According to HISS, a (110) film of Sr2Au2Bi (about 14 Å thick (on the ordered crystal's own axes)) has an electronic density of states near the Fermi level (within about 0.2 eV) of 0.239 states/eV per atom.
At the DFT-r2SCAN level, As at the Ge position in YNi2GeP [No. 107] (1-in-5 replacement) shows a substitutional energy of -0.25 eV.
According to r2SCAN-L, Nb14PtSn [No. 65] (remark: doubtful: it includes the strain energy of another functional's geometry) has a formation energy from the elements of -0.11 eV atom⁻¹.
At the DFT-HSE06 level, a neutral C vacancy defect (site 1 of 4) in Hf2Ti6C5 [No. 8] (26-site supercell) shows an electronic density of states near the Fermi level (within about 0.4 eV) of 0.410 states/eV per atom.